Calculated properties

Ge(OH)₃-OGe(OH)₃ cluster model of GeO₂ in the second intermediate state of germanium–oxygen bond scission by HF₂⁻ in water, 1 further explicit water, etchant at 1 mol/L, associative path; at this point: adduct | ωB97M-V/SMD//B3LYP-D4 | Ge-O WBO (bond to leaving group): 0.38 | net atomic charge of the germanium centre from intrinsic atomic orbitals: 1.78 e | intrinsic atomic orbital (IAO) charge of the departing oxygen: -0.83 e | Wiberg index of the Ge–F bond just formed: 0.52
first transition state encountered when HF and H₃O⁺ jointly cleave the Ge-O bond of Ge(OGeH₃)₂(OH)-OGeH₃ (a cluster representing GeO₂) in aqueous solution, 3 further explicit waters, etchant at 1 mol/L, its parts already together, associative path; at this point: Ge-F forms and 2 H transfers | ωB97M-V/SMD//B3LYP-D4 | Ge-O WBO (bond to leaving group): 0.56 | net atomic charge of the germanium centre from intrinsic atomic orbitals: 1.75 e | intrinsic atomic orbital (IAO) charge of the departing oxygen: -0.78 e | forming-bond Ge–F Wiberg index: 0.12
fourth first-order saddle point for rupture of the Ge-O bond of the Ge(OH)-OGeOH cluster (a model of GeO) by HCl in aqueous solution, 3 further explicit waters, etchant at 1 mol/L, its parts already together, associative path; at this point: Ge-Cl forms and Ge-O breaks | ωB97M-V/SMD//B3LYP-D4 | Ge-O WBO (bond to leaving group): 0.35 | net atomic charge of the germanium centre from intrinsic atomic orbitals: 0.82 e | intrinsic atomic orbital (IAO) charge of the departing oxygen: -0.78 e | forming-bond Ge–Cl Wiberg index: 0.39
the first intermediate in the aqueous cleavage of the Ge-O bond of Ge(OH)F2-OSiH3 (a cluster model of SiGe's oxide) by HF, 3 further explicit waters, etchant at 1 mol/L, associative path; at this point: adduct | ωB97M-V/SMD//B3LYP-D4 | Ge-O WBO (bond to leaving group): 0.69 | net atomic charge of the germanium centre from intrinsic atomic orbitals: 1.87 e | intrinsic atomic orbital (IAO) charge of the departing oxygen: -0.97 e
the intermediate in the aqueous cleavage of the Ge-O bond of Ge(OH)3-OSiH3 (a cluster model of SiGe's oxide) by F⁻, 2 further explicit waters, etchant at 1 mol/L, associative path; at this point: adduct | ωB97M-V/SMD//B3LYP-D4 | Ge-O WBO (bond to leaving group): 0.56 | net atomic charge of the germanium centre from intrinsic atomic orbitals: 1.75 e | intrinsic atomic orbital (IAO) charge of the departing oxygen: -0.99 e | Wiberg index of the Ge–F bond just formed: 0.46